Calculated properties

When IrNiO6Sb in P4_2nm, #102 is calculated with r2SCAN+U, the field gradient's asymmetry (Ni) is 0.14, the field gradient Vzz (Ir) is 25.1 ×10²¹ V/m² and the field gradient's asymmetry (Ir) is 0.13.
We ran r2SCAN shifted to the HSE06 gap on F6ReTl in R-3m, #166 and found that its direct absorption at 589 nm is 9.4 per μm and its efficiency of an ideal solar cell 0.5 μm thick by direct absorption is 5.2 %.
When Sc4SnGeC2 in P-6m2 is calculated with DFT (r2SCAN), the daylight through a 10 nm film is 28 %.
When the 197Au Mössbauer spectrum of ZrPt5Au2 in Fmmm is calculated with DFT (r2SCAN), the quadrupole splitting (Au) is 0.66 mm/s, the field gradient Vzz (Au) is 6.19 ×10²¹ V/m² and the field gradient's asymmetry (Au) is 0.24.
When an O_i-H_i pair in monoclinic zirconium dioxide is calculated with hybrid DFT (HSE06), the metastable transition level above valence band (0/-1) is 1.58 eV, the metastable transition level below conduction band (0/-1) is 3.71 eV, the metastable transition level above valence band (-2/-3) is 3.05 eV and the metastable transition level below conduction band (-2/-3) is 2.24 eV.
When CuSe6Te2Tl3 in C2/m, #12 is calculated with r2SCAN+rVV10, the energy above hull is 61 meV/atom.
We ran r2SCAN with HSE06 band edges on Fe_Ta in AlTaO4 (aluminum tantalate) in I4_1md, #109 (defect formation energy minimized over growth conditions) and found that its formation energy with Fermi level at valence band top (charge +1) is 1.97 eV.
When the 193Ir Mössbauer spectrum of V2RhIr in P4/mmm is calculated with DFT (r2SCAN), the quadrupole splitting (Ir) is 1.63 mm/s, the field gradient Vzz (Ir) is 10.5 ×10²¹ V/m² and the field gradient's asymmetry (Ir) is 0.26.
When the 197Au Mössbauer spectrum of AuCl5S in P2_1/c, #14 is calculated with r2SCAN+rVV10, the quadrupole splitting (Au) is 1.04 mm/s, the field gradient Vzz (Au) is 8.85 ×10²¹ V/m² and the field gradient's asymmetry (Au) is 0.80.
We ran DFT (r2SCAN) on AuCu2Hf3 in P4mm, #99 and found that its field gradient Vzz (Au) is -11.6 ×10²¹ V/m², its field gradient's asymmetry (Au) is 0.00, its quadrupole coupling size (Au) is 154 MHz and its highest NQR line (Au) is 76.9 MHz.
When CrI6V in C2/c, #15 is calculated with r2SCAN with spin–orbit coupling, the magnetic anisotropy constant is 0.26 MJ/m³, the magnetic anisotropy energy is 0.23 meV per magnetic atom, the magnetic anisotropy field is 3.2 T, the magnetic hardness parameter is 2.76 and the bound on the energy product is 9 kJ/m³.
When CaB12H12 in C2/c (at 300 K) is calculated with DFT (r2SCAN), the lattice thermal conductivity (a) is 0.49 W/(m K), the lattice thermal conductivity (b) is 0.58 W/(m K) and the lattice thermal conductivity (c) is 0.37 W/(m K).
We ran r2SCAN with spin–orbit coupling on NiPdPt2 in P4/mmm, #123 and found that its orbital moments (spins along c, Ni) is 0.019 μB, its orbital moments (spins along c, Pd) is 0.025 μB, its orbital moments (spins along c, Pt) is 0.088 μB, its orbital moments (spins along a, Ni) is -0.003 μB, its orbital moments (spins along a, Pd) is -0.005 μB and its orbital moments (spins along a, Pt) is 0.124 μB.
We ran r2SCAN with HSE06 band edges on C_O in wollastonite (calcium metasilicate) in P-1, #2 (2i Wyckoff site with reduced coordinates (0.27, 0.32, 0.28)) and found that its transition level above valence band (+4/+3) is 0.99 eV and its transition level below conduction band (+4/+3) is 5.68 eV.
When antiperovskite InLa3O is calculated with r2SCAN+rVV10, the colour CIELAB (b*) is -2.
When AuSn2Y2 in C2/m, #12 is calculated with DFT (r2SCAN), the field gradient Vzz (Au) is 7.21 ×10²¹ V/m², the field gradient's asymmetry (Au) is 0.31, the quadrupole coupling size (Au) is 95.4 MHz and the highest NQR line (Au) is 48.5 MHz.
We ran DFT (r2SCAN) on Cu2S2Se2SnZn in Fmm2, #42 and found that its rms displacement at 298 K (S, a) is 0.095 Å, its rms displacement at 298 K (S, b) is 0.101 Å and its rms displacement at 298 K (S, c) is 0.096 Å.
When BaAuIn5 in P4/mmm is calculated with DFT (r2SCAN), the field gradient Vzz (Au) is 0.11 ×10²¹ V/m², the field gradient's asymmetry (Au) is 0.00, the quadrupole coupling size (Au) is 1.42 MHz and the highest NQR line (Au) is 0.711 MHz.
We ran DFT (r2SCAN) on CsS8V4 in C2, #5 and found that its mean Bader charge (Cs) is 0.88 e, its mean Bader charge (V) is 1.57 e and its mean Bader charge (S) is -0.90 e.
When HfS3 (hafnium trisulfide) in P2_1/m, #11 is calculated with HSE06 with spin–orbit coupling, the undoped Seebeck coefficient (900 K) is -313 μV/K.
We ran r2SCAN with spin–orbit coupling on CrF6Sr in R-3, #148 and found that its magnetic anisotropy constant is -0.50 MJ/m³ and its magnetic anisotropy energy is -0.37 meV per magnetic atom.
When Ba2Cu2O3 in C2/m, #12 is calculated with GW (G0W0@r2SCAN), the computed least direct gap is 3.91 eV, the quasiparticle weight at valence top is 0.69, the quasiparticle weight at conduction bottom is 0.76, the computed band gap with spin-orbit coupling is 3.66 eV and the computed least direct gap with spin-orbit coupling is 3.89 eV.
When the 193Ir Mössbauer spectrum of Y2IrAgAl4 in Amm2 is calculated with DFT (r2SCAN), the quadrupole splitting (Ir) is 1.79 mm/s, the field gradient Vzz (Ir) is 11.6 ×10²¹ V/m² and the field gradient's asymmetry (Ir) is 0.15.
We ran r2SCAN with spin–orbit coupling on Fe2Ir3Rh3 in Pmmm, #47 and found that its orbital moments (spins along c, Fe) is 0.073 μB.